Calculated properties

Within r2SCAN, SrRu2AsP in I4mm, No. 107 is found to have a reflectivity at 450 nm of 43 %, a reflectivity at 550 nm of 40 %, a reflectivity at 633 nm of 41 % and a reflectivity at 650 nm of 42 %.

Within r2SCAN, B2 ScRu in Pm-3m, No. 221 is found to have a reflectivity at 450 nm of 40 %, a reflectivity at 550 nm of 39 %, a reflectivity at 633 nm of 28 % and a reflectivity at 650 nm of 27 %.

Within r2SCAN, LaPdCuGe2 in I-4m2 is found to have a reflectivity at 450 nm of 42 %, a reflectivity at 550 nm of 44 %, a reflectivity at 633 nm of 46 % and a reflectivity at 650 nm of 47 %.

Within r2SCAN, Ti3Sb in Pm-3n, No. 223 is found to have a reflectivity at 450 nm of 48 %, a reflectivity at 550 nm of 57 %, a reflectivity at 633 nm of 59 % and a reflectivity at 650 nm of 59 %.

Within r2SCAN, BaMg3Pd2 in Cmcm, No. 63 is found to have a reflectivity at 450 nm of 52 %, a reflectivity at 550 nm of 60 %, a reflectivity at 633 nm of 69 % and a reflectivity at 650 nm of 70 %.

Ca2IrB10 in Pbam was studied in r2SCAN, where its reflectivity at 450 nm equals 32 %, its reflectivity at 550 nm equals 38 %, its reflectivity at 633 nm equals 34 % and its reflectivity at 650 nm equals 33 %.

Within r2SCAN, SrMgIn2Al in I-4m2, No. 119 is found to have a reflectivity at 450 nm of 58 %, a reflectivity at 550 nm of 59 %, a reflectivity at 633 nm of 60 % and a reflectivity at 650 nm of 59 %.

Within r2SCAN, Sc5PdPt4 in P4/mmm, No. 123 is found to have a reflectivity at 450 nm of 15 %, a reflectivity at 550 nm of 54 %, a reflectivity at 633 nm of 59 % and a reflectivity at 650 nm of 62 %.

LaCuZnSi2 in I-4m2, No. 119 was studied in r2SCAN, where its reflectivity at 450 nm equals 54 %, its reflectivity at 550 nm equals 51 %, its reflectivity at 633 nm equals 51 % and its reflectivity at 650 nm equals 51 %.

Mg5Ag5Ga2 in C2/m, No. 12 was studied in r2SCAN, where its reflectivity at 450 nm equals 76 %, its reflectivity at 550 nm equals 74 %, its reflectivity at 633 nm equals 74 % and its reflectivity at 650 nm equals 74 %.

Ba2Al in I4/mmm, No. 139 was studied in r2SCAN+rVV10, where its reflectivity at 450 nm equals 45 %, its reflectivity at 550 nm equals 55 %, its reflectivity at 633 nm equals 53 % and its reflectivity at 650 nm equals 52 %.

Rh4CuZn3 in I4/mmm was studied in r2SCAN, where its reflectivity at 450 nm equals 54 %, its reflectivity at 550 nm equals 50 %, its reflectivity at 633 nm equals 50 % and its reflectivity at 650 nm equals 52 %.